Ni at the Mo(001)/TiN(001) coincidence interface, one solute atom per 0.79 nm², matched at 8:9 surface cells, rotated by 45°, TiN strained by -0.7% and -0.7% by RPBE (remark: the same calculation in r2SCAN missed its lab check; an idealized interface, with no sites tried inside the TiN) -> Rice-Wang change in the work of separation per solute atom (negative if embrittling) (solute on the Mo fracture surface) 1.02 eV
the gas-phase reaction Ru(hfac)2(CO)2 + NH3 → Ru(NH2)(hfac)(CO)2 + Hhfac, hfac: hexafluoroacetylacetonato by r2SCAN-D4//PBE0-D3(BJ) (remark: not checked against measurements) -> reaction enthalpy at 298 K 145.1 kJ/mol
orthorhombic RhSi (space group No. 62), randomly placed Si atoms on Rh sites, 6.0 per 100 lattice sites, or 12% of the Rh sites by GGA-PBEsol (remark: a cell changed shape, which a film might not allow) -> shortest distance from Rh to the nearest Rh 2.75 Å, shortest distance from Rh to the nearest Si 2.30 Å, shortest distance from Si to the nearest Si 2.35 Å
water-induced splitting of the Si–N linkage of Si(NH$_{2}$)$_{3}$-NHSiF$_{3}$ (a molecular model of silicon nitride) in aqueous media, 3 further explicit waters, in pure water, associative path by r2SCAN-D4/SMD//B3LYP-D4 (remark: this method missed its lab check) -> Gibbs energy of the reactant complex relative to the separated reactants (25 °C) 7.6 kJ/mol, Gibbs energy of the first transition state relative to the separated reactants (Si-O forms, 25 °C) 70.2 kJ/mol, Gibbs energy of the first intermediate relative to the separated reactants (adduct, 25 °C) 62.9 kJ/mol, Gibbs energy of the second intermediate relative to the separated reactants (adduct, 25 °C) 0.9 kJ/mol, Gibbs energy of the third transition state relative to the separated reactants (Si-N breaks, 25 °C) 63.8 kJ/mol, Gibbs energy of the product complex relative to the separated reactants (25 °C) -57.3 kJ/mol
amorphous InGaZnO_x (In/Ga/Zn molar ratio 5/1/6), O atom (bonded to 2 In and 1 Zn at 1.86 to 2.08 Å), defect-free, quenched sample 1 by r²SCAN (remark: such values missed their lab check; a learned potential made the glass) -> quadrupole coupling C_Q of ¹⁷O 3.20 MHz, field-gradient asymmetry η 0.54
Si$_{0.5}$Ge$_{0.5}$(100) surface with OH bound to the Si atom and H to the Ge atom of each dimer, on alternating sides of the row, surface O atom (bonded to H and Si, and to In of the adsorbate; level with the adsorbate-free surface's top heavy atom) beside reacted InMe3 (split into C2H6In (on Ge and O) and CH3 (on Si)), coverage 0.82 per nm² by HSE06 ΔSCF on r2SCAN+rVV10 geometries (remark: its lab check passed, but had no case like this; one random arrangement of the alloy; other products may be lower) -> core-level O 1s binding energy (from the vacuum level of the adsorbate-free surface, calibrated to one measured line) 537.32 eV
bare Cu(111), ordered monolayer of the carboxylic acid C19H38O2 (R-COOH → RCOO* + ½ H2, R = octadecyl), 5.21 molecules per nm², 2 per cell by rev-vdW-DF2 (remark: this kind of calculation missed its lab check; such tilts were far too large) -> mean tilt of the tails from the surface normal 26 degrees
non-polar orthorhombic (Pbcn) HfO2 with Ge on 18.8% of the cation sites, stress-free, one quasi-random Hf26Ge6O64 cell by r²SCAN (remark: not checked against measurements; the monoclinic phase is strongly distorted) -> energy relative to the monoclinic phase 16.1 meV per formula unit
an adlayer of Al(CH3) on Ni(111), 0.85 nm² cell by rev-vdW-DF2 (remark: not checked against measurements) -> mean formation energy per adsorbate (1.2 per nm², against Al(s), CH4(g) and H2(g)) -0.95 eV, mean formation energy per adsorbate (3.5 per nm², against Al(s), CH4(g) and H2(g)) -0.99 eV, mean formation energy per adsorbate (4.7 per nm², against Al(s), CH4(g) and H2(g)) -1.00 eV, mean formation energy per adsorbate (5.9 per nm², against Al(s), CH4(g) and H2(g)) -1.01 eV, mean formation energy per adsorbate (7.1 per nm², against Al(s), CH4(g) and H2(g)) -0.99 eV, mean formation energy per adsorbate (8.3 per nm², against Al(s), CH4(g) and H2(g)) -0.96 eV
gas-phase dissociative ionization e⁻ + Zn(vinyl)2 → Zn(vinyl) + C2H3⁺ + 2 e⁻ by PBE0-D3(BJ)//ωB97X-D3(BJ) (remark: not checked against measurements) -> thermochemical threshold energy at 0 K 12.08 eV
ferroelectric LiNbO3 (space group R3c), Mo on Li's site by r2SCAN with HSE06 band edges (remark: less sure for a partly filled d or f shell; an unsure finite-size correction; a charge may not be stable; the host's gap is unsure) -> transition level above valence band (+4/+3) 3.00 eV, transition level below conduction band (+4/+3) 2.04 eV
solid Os(tfac)2(CO)2, molecular crystal, space group P-1, 2 formula units per primitive cell, hypothetical packing copied from the Ru analogue, an ordered model of a disordered crystal by r2SCAN+rVV10//rev-vdW-DF2 (remark: the same calculation in rev-vdW-DF2 missed its lab check on differences between like compounds) -> static sublimation energy (no vibrations) 122.0 kJ/mol, sublimation enthalpy at 298 K (estimated as the static energy minus 2RT) 117.1 kJ/mol